Calculated properties

Q: What does PBEsol give for a (110) thin film of GdPtSi (ca. 7 Å thick)?
A: The DOS within ~0.2 eV of E_F is 0.767 states/eV per atom, the spin polarization P close to the Fermi level is -4.21 % and the largest local magnetic moment (spin contribution) is 6.995 μB.

Q: What does PBEsol give for a (101)-oriented surface of Hf5SnSb2 [I4/mcm, No. 140] (slab thickness = 12.5 Å)?
A: The DOS within ~0.2 eV of E_F is 0.840 states/eV per atom.

Q: What does optB86b-vdW give for MgRuNiAl [F-43m]?
A: The DOS within ~0.2 eV of E_F is 0.398 states/eV per atom and the average electron speed at the Fermi level is 5.839 10⁵ m/s.

Q: What does HSE06 give for a (110)-oriented surface of Ni3Te2Se4 [C2/m, No. 12] (slab thickness = 10.8 Å)?
A: The DOS within ~0.2 eV of E_F is 0.437 states/eV per atom.

Q: What does r2SCAN give for NbIrB3 [Cmcm]?
A: The DOS within ~0.2 eV of E_F is 0.251 states/eV per atom.

Q: What does PBEsol give for a (10-11)-oriented surface of Ta7V6 [R-3m, No. 166] (slab thickness = 12.9 Å)?
A: The DOS within ~0.2 eV of E_F is 1.176 states/eV per atom.

Task: estimate the SG4 result for a (100)-oriented surface of YAsO [Imm2, No. 44] (slab thickness = 5.9 Å) (remark: doubtful: the cell's symmetry or starting geometry may have kept it from a lower structure).
Answer: DOS within ~0.2 eV of E_F 0.260 states/eV per atom

Q: What does HSE06 give for a (10-10)-oriented surface of Y6GaSn2 [P-62m, No. 189] (slab thickness = 7.1 Å)?
A: The DOS within ~0.2 eV of E_F is 0.861 states/eV per atom.